Calculated properties

cubic Fe4InSb12 (No. 204) / r²SCAN / highest NQR line (Sb) 69.6 MHz